Simulation summary

crystal  space group  case  method  remark  formation energy [eV]
Hf4Ta2Al3C3  C2/c  neutral Hf vacancy (site 1 of 2), 24-atom cell, from the pure elements  DFT-LDA  doubtful: it includes the strain energy of another functional's geometry  5.4
Sr2Ir4SnSb3  P-4m2  neutral Sb vacancy (4-fold site), 30-atom cell, from the pure elements  r2SCAN+SOC  doubtful: it includes the strain energy of another functional's geometry  2.8
Cd4MnSe4Te  I-4  neutral Se vacancy, 30-atom cell, from the pure elements  vdW-DF2  doubtful: it includes the strain energy of another functional's geometry  1.7
intermetallic La2CoZnBi  No. 123  neutral H interstitial (H_i), 30-atom cell, from the pure elements  AM05  doubtful: it includes the strain energy of another functional's geometry  0.2
tin silicide (SnSi5)  No. 36  neutral Si on the Sn site (SiSn), 36-atom cell, Si-rich  DFT-LDA  doubtful: it includes the strain energy of another functional's geometry  0.9
palladium selenide (Pd3Se4)  No. 166  neutral Se monovacancy (VSe) (site 2 of 2), 28-atom cell, Pd-rich  optB88-vdW  doubtful: it includes the strain energy of another functional's geometry  1.0
titanium tantalum tungsten carbide (Ti3TaWC5)  No. 160  neutral Ta on the Ti site (TaTi) (site 3 of 3), 40-atom cell, from the pure elements  HSE06 hybrid DFT  doubtful: it includes the strain energy of another functional's geometry  0.6
Bi5S7  C2/m  neutral S vacancy (site 3 of 4), 36-atom cell, S-rich  r2SCAN+SOC  doubtful: it includes the strain energy of another functional's geometry  1.2